DFT results

When a (001)-oriented B20 PtGa surface (7.5 Å thick film) is calculated with PET-MAD-S 1.6 (machine-learned potential), the surface energy σ is 1.18 J m-2.

When a (100)-oriented CaCo2P2 surface (space group I4/mmm) (7.7 Å thick film) is calculated with PET-OMat-S (machine-learned potential), the surface energy σ is 1.13 J m-2.

When the (100) surface of NaZnAs (space group P4/nmm) (10.3 Å film) is calculated with PBEsol, the surface energy σ is 0.56 J m-2.

We ran PET-OMat-S (machine-learned potential) on a (110)-oriented Y2Sc3N5 surface (space group I4/mmm) (7.0 Å thick film) and found that its surface energy σ is 0.97 J m-2.